InGaZnO4 (P2/m), Tc on Ga's site, Ga and Zn ordered in rows, charge +1, spin 3/2, about Cs symmetry, nucleus: Tc with 5 O at 1.89 to 2.09 Å, part of the defect and with the most spin | PBEsol on HSE06 geometries (remark: not checked against measurements) | ⁹⁹Tc nuclear quadrupole coupling constant (NQCC), eQV_zz/h -51.1 MHz
Ga at an Cu site in a-Cu50Zr50, avg. over sites | r²SCAN (remark: this method missed its lab check; a learned potential made the glass; some hops end in hardly any well; only 1 site gave a value; sites were chosen for an easy hop of the host's atom) | activation energy offset from copper self-diffusion by vacancy hopping (migration energy difference minus vacancy binding energy) -0.28 eV
amorphous SiBCN with 8 at.% H (Si28B24N54C8H10 model), one NO molecule | rev-vdW-DF2 on r²SCAN+rVV10 geometries (remark: not checked against measurements; the glass is a bond-switching model; the search can miss sites where the gas takes an electron or reacts; for the intact gas, which may also react with the glass; may be too low, as a cell with no path isn't counted; in some cells counted from a lower form of the glass, or what the saddle joins is unconfirmed, or the barrier is only a lower bound for its path, or the top is approximate, as no saddle converged, or a structure isn't fully relaxed, or another electronic state may be lower) | energy barrier for diffusion along the easiest path through the glass (highest point minus lowest-energy site, median of 4 supercells) 1.26 eV
amorphous Al2O3 with 7.2 F per nm², intact adsorbed SiHMe3, coverage 0.90 per nm² | r²SCAN on r²SCAN+rVV10 geometries (remark: one small patch, and a learned potential made the glass; the surface is metastable, as it has a lower form) | ΔVL on adsorption with respect to the adsorbate-free substrate -0.93 eV
surface step Al(C2H5)3* + CuCl* → Al(C2H5)3Cl* + Cu* on the Al/Cu-terminated (101) surface of θ-CuAl2 | harmonic transition-state theory on RPBE//rev-vdW-DF2 (remark: the path's real top is probably higher; only an estimate, as no saddle converged) | log₁₀(k_1/s⁻¹), forward step, per site with θ = 1 for each adsorbed reactant, T = 200 °C 2.4 | log₁₀(k_1/s⁻¹), forward step, per site with θ = 1 for each adsorbed reactant, T = 300 °C 4.1 | log₁₀(k_1/s⁻¹), forward step, per site with θ = 1 for each adsorbed reactant, T = 400 °C 5.3 | common logarithm of the rate constant of the back reaction in s⁻¹ per site, at 300 °C and unit coverages 3.5
bare C54-TiSi2(001), Mo atom (bonded to 5 Cl, and to 2 Si and 2 Ti of the surface) of intact adsorbed MoCl5, coverage 0.64 per nm² | r²SCAN ΔSCF on r²SCAN+rVV10 geometries (remark: not checked against measurements; the thin slab distorts; the surface is metastable, as it has a lower form; at best metastable, as a reacted form is lower; about the mean of a spin-split line; less sure for a transition metal in a compound) | Mo 3d5/2 core-level shift vs. Mo bonded to 6 C in gaseous molybdenum hexacarbonyl (adsorbate-free surface work function added) -2.89 eV | initial-state part of the Mo 3d5/2 shift (relative to Mo bonded to 6 C in gaseous hexacarbonylmolybdenum, after adding the adsorbate-free surface's work function) 0.21 eV | final-state (screening) part of the Mo 3d5/2 shift (relative to Mo bonded to 6 C in gaseous hexacarbonylmolybdenum, after adding the adsorbate-free surface's work function) -3.10 eV
gaseous MgCp(SiMe3), name: (cyclopentadienyl)(trimethylsilyl)magnesium | B2GP-PLYP-D3(BJ)//ωB97X-D3(BJ) (remark: not checked against measurements; the ion is at best metastable) | adiabatic electron affinity (EA_a) -0.02 eV | first VDE of the corresponding monoanion 0.49 eV
H–Ge(100)(2×1) with one Ge–H bond per dimer atom, N atom (in C6H14N; bonded to 2 C, and to Ge of the surface) of the adsorbed product of the step Ge-H* + SiH3(NiPr2) → Ge-NiPr2* + SiH4, adsorbate coverage of 0.78 per nm² | PBEsol ΔSCF on r²SCAN+rVV10 geometries (remark: the product may have lower forms) | E_B(N 1s) (adsorbate-free surface E_vac = 0, calibrated to one experimental line) 402.22 eV